First-principles data

Cu2CdSiSeTe3 in Cm, -2% uniaxial strain along [100] | PET-MAD-S 1.6 (machine-learned potential) | lowest zone-centre optic mode frequency (negative when imaginary): 44.22 1/cm